interstitial F near the interface of HfO2/SiO2 on Si(001) (model 2), 0.2 Å into the amorphous SiO2 from interface 3, the second interface of SiO2 with HfO2, bonded to 1 Hf at charge -1
functional: DFT-HSE06
remark: one site in one model; shallow levels aren't counted
charge state of lowest formation energy over the whole Si band gap: -1 e

O interstitial near the interfaces of Hf₀.₅Zr₀.₅O₂ on SiO₂ on Si(001), SiO₂ on the lower Si(001) face, interface 4, 0.1 Å into the Si, bonded to 2 Si for q = 0, to 2 Si for q = -2
functional: DFT-r2SCAN
remark: one site in one model; shallow levels aren't counted; the defect moves or rebonds away from this site
charge state of lowest formation energy over the whole Si band gap: 0.00 e

Si on Al's site near the interface of Al2O3 on Si(001), 3.6 Å into the amorphous Al2O3 from interface 2, the lower (001) face of Si against Al2O3, at a site bonded to 4 O
functional: DFT-r2SCAN
remark: one site in one model; shallow levels aren't counted; includes a wider rearrangement of the stack
charge state of lowest formation energy over the whole Si band gap: 1 e

B on Si's site near the interface of SiO2 on Si(001) (model 3), d = 1.5 Å from interface 2 into a-SiO₂, local coordination 4 × O
functional: TASK
remark: one site in one model; shallow levels aren't counted
charge state of lowest formation energy over the whole Si band gap: -1 e

Si vacancy–H complex near the Si₃N₄/Si(001) interface, Si side of interface 1, d = 1.2 Å
functional: DFT-r2SCAN
remark: one site in one model; shallow levels aren't counted; includes a wider rearrangement of the stack
charge state of lowest formation energy over the whole Si band gap: -1 e

O interstitial close to the Si(001)/Si₂N₂O interface, 0.3 Å into the Si from interface 2, bonded to 2 Si at charge 0, bonded to 2 Si at charge -2
functional: HISS
remark: one site in one model; shallow levels aren't counted
charge state of lowest formation energy over the whole Si band gap: 0.00 e

B on Si's site with added H near the interface of Si4O5N2 on Si(001), 7.7 Å into the Si from interface 1
functional: TASK
remark: one site in one model; shallow levels aren't counted
charge state of lowest formation energy over the whole Si band gap: 0.00 e

interstitial O near the interface of HfO2 on Si(001), 0.6 Å into the Si from interface 1, the upper (001) face of Si against HfO2, bonded to 2 Si at charge 0, bonded to 1 Hf + 1 Si at charge -2
functional: TASK
remark: one site in one model; shallow levels aren't counted
charge state of lowest formation energy over the whole Si band gap: 0.00 e